Computed values

Crystal, Space group, Method, Result, measured
cubic Nb5Mo3, "Im-3m, No. 229", r2SCAN, theoretical density 9.22 g/cm^3; ΔE vs. competing phases 23 meV atom⁻¹; cohesive energy 6.20 eV per atom; D(E_F) 0.84 per eV per atom, -
rhombohedral MgZnSe2, "R3m, No. 160", r2SCAN+rVV10, theoretical density 4.25 g/cm^3; ΔE vs. competing phases 32 meV atom⁻¹; cohesive energy 3.34 eV per atom, -
monoclinic Na2In2Bi2Sb5As, "Pm, No. 6", r2SCAN, theoretical density 5.67 g/cm^3; ΔE vs. competing phases 25 meV atom⁻¹; cohesive energy 2.50 eV per atom, -
hexagonal Ba2Pb, "P63/mmc, No. 194", HSE06, theoretical density 6.15 g/cm^3; ΔE vs. competing phases 45 meV atom⁻¹, -
cubic Mg2PdSb, "Fm-3m, No. 225", r2SCAN, theoretical density 5.93 g/cm^3; cohesive energy 2.88 eV per atom; D(E_F) 0.344 per eV per atom, -
orthorhombic AuCdZn2, "Cmcm, No. 63", PBEsol, theoretical density 11.29 g/cm^3; ΔE vs. competing phases 48 meV atom⁻¹; D(E_F) 0.23 per eV per atom, -
orthorhombic NiO2, "Pbcn, No. 60", r2SCAN+U+rVV10, theoretical density 5.72 g/cm^3; D(E_F) 0.366 per eV per atom, -
cubic ErHf3Ru4, "Im-3m, No. 229", r2SCAN, theoretical density 13.33 g/cm^3; ΔE vs. competing phases 24 meV atom⁻¹; D(E_F) 0.22 per eV per atom, -
Sc3Ti4Ge2N10, P-3m1, r2SCAN, theoretical density 4.97 g/cm^3; ΔE vs. competing phases 34 meV atom⁻¹; cohesive energy 6.08 eV per atom; D(E_F) 0.25 per eV per atom, -
rhombohedral MgSi4C4, "R-3m, No. 166", r2SCAN, theoretical density 3.14 g/cm^3; ΔE vs. competing phases 52 meV atom⁻¹; cohesive energy 5.86 eV per atom, -
cubic Mg3Rh4Al, "Im-3m, No. 229", PBEsol, theoretical density 7.52 g/cm^3; ΔE vs. competing phases 7 meV atom⁻¹; D(E_F) 0.39 per eV per atom, -
tetragonal Li2HgSiSe4, "I-42m, No. 121", r2SCAN+rVV10, theoretical density 4.90 g/cm^3; ΔE vs. competing phases 13 meV atom⁻¹; cohesive energy 3.26 eV per atom, -
tetragonal La3Ag3Sc4Ge6O24, "I4122, No. 98", r2SCAN, theoretical density 5.55 g/cm^3; ΔE vs. competing phases 7 meV atom⁻¹; cohesive energy 5.76 eV per atom, -
rhombohedral Lu5YN4, "R-3m, No. 166", PBEsol, theoretical density 10.42 g/cm^3; ΔE vs. competing phases 35 meV atom⁻¹; D(E_F) 0.43 per eV per atom, -
hexagonal ScMgB4, "P6/mmm, No. 191", r2SCAN, theoretical density 3.17 g/cm^3; ΔE vs. competing phases 6 meV atom⁻¹; cohesive energy 5.62 eV per atom; D(E_F) 0.15 per eV per atom, -
triclinic ZrTeSe2, "P-1, No. 2", r2SCAN+rVV10, theoretical density 5.97 g/cm^3; cohesive energy 4.60 eV per atom, -
alpha-SnS, "Pnma, No. 62", r2SCAN, theoretical density 4.90 g/cm^3; ΔE vs. competing phases -79 meV atom⁻¹; cohesive energy 3.60 eV per atom, "density = 5.22 g/cm³ (orthorhombic, 298 K), cohesive energy = 682 kJ/mol, or 3.53 eV per atom (heats of formation)"
tetragonal Nb3Ge, "P42/n, No. 86", r2SCAN, theoretical density 8.34 g/cm^3; ΔE vs. competing phases 7 meV atom⁻¹; cohesive energy 6.17 eV per atom; D(E_F) 0.60 per eV per atom, "Nb3Ge (β-W type, Pm-3n): density = 8.47 g/cm³ (X-ray density)"
monoclinic Sr(NH2)2, "P21/c, No. 14", r2SCAN+rVV10, theoretical density 2.52 g/cm^3; ΔE vs. competing phases -91 meV atom⁻¹; cohesive energy 3.66 eV per atom, "Sr(NH2)2 (anatase type, I41/amd): density = 2.45 g/cm³ (pycnometry)"
orthorhombic TaW5, "Cmmm, No. 65", r2SCAN, theoretical density 18.81 g/cm^3; ΔE vs. competing phases -6 meV atom⁻¹; cohesive energy 8.04 eV per atom; D(E_F) 0.34 per eV per atom, -
Mg2(NO3)(OH)3, P21, r2SCAN+rVV10, theoretical density 2.31 g/cm^3; ΔE vs. competing phases -18 meV atom⁻¹; cohesive energy 4.29 eV per atom, -
orthorhombic Sc2Sn3TeO12, "Cmm2, No. 35", r2SCAN, theoretical density 5.89 g/cm^3; ΔE vs. competing phases 42 meV atom⁻¹; cohesive energy 5.25 eV per atom, -
rhombohedral Mg2AlTi9N12, "R3m, No. 160", r2SCAN, theoretical density 4.83 g/cm^3; ΔE vs. competing phases 30 meV atom⁻¹; cohesive energy 6.22 eV per atom; D(E_F) 0.31 per eV per atom, -
Be4Sb2SiTe3, I-4m2, r2SCAN, theoretical density 4.89 g/cm^3; ΔE vs. competing phases 25 meV atom⁻¹; cohesive energy 3.43 eV per atom, -
ScCoB2, Cmcm, r2SCAN, theoretical density 5.20 g/cm^3; ΔE vs. competing phases 55 meV atom⁻¹; cohesive energy 5.92 eV per atom; D(E_F) 0.50 per eV per atom, -
monoclinic TlBi, "P21/m, No. 11", r2SCAN+rVV10, theoretical density 10.92 g/cm^3; cohesive energy 2.44 eV per atom; D(E_F) 0.455 per eV per atom, -
BeAlSiO3N, Pm, r2SCAN, theoretical density 3.00 g/cm^3; cohesive energy 6.25 eV per atom, -
tetragonal Mg5HgGa2, "I4/mcm, No. 140", r2SCAN, theoretical density 4.68 g/cm^3; cohesive energy 1.96 eV per atom; D(E_F) 0.361 per eV per atom, -
Ti3Ru2RhSiP2, Amm2, r2SCAN+rVV10, theoretical density 7.21 g/cm^3; ΔE vs. competing phases 38 meV atom⁻¹; cohesive energy 6.21 eV per atom; D(E_F) 0.58 per eV per atom, -
tetragonal Li2MgGa, "P4/nmm, No. 129", r2SCAN, theoretical density 2.65 g/cm^3; ΔE vs. competing phases -16 meV atom⁻¹; cohesive energy 2.19 eV per atom; D(E_F) 0.29 per eV per atom, -
trigonal BeB38As38Te, "P3, No. 143", HSE06, theoretical density 5.25 g/cm^3; ΔE vs. competing phases 41 meV atom⁻¹, -
ZnGaPS, R3m, r2SCAN, theoretical density 4.12 g/cm^3; ΔE vs. competing phases 20 meV atom⁻¹; cohesive energy 3.40 eV per atom, -